Calculated properties

With r²SCAN+rVV10, we obtain for Br3ClU (C2/m) an in-plane me* of 3.5 m_0, an electron density-of-states effective mass of 2.5 m_0, a conduction-band effective DOS at 300 K of 9.9e+19 cm⁻³, a splitting between the lowest CB and the next like-spin CB of 0.09 eV, an absolute energy difference between the majority- and minority-spin conduction band edges of 0.97 eV and an effective hole mass of 17 m_0. Calculations on SrYb2(PO4)2·2H2O (C2/m) with DFT-r2SCAN yield a theoretical energy gap including spin-orbit interaction of 0.00 eV. With DFT-r2SCAN, we obtain for InLa3Y (Cmcm) a volume of 32.5 Å³ per atom. With DFT-r2SCAN, we obtain for K2Hf3OF12 (R-3m) an occupation n_2p per F atom of 5.6 and a F 2p-band center vs. VBM (occupied states) of -2.09 eV.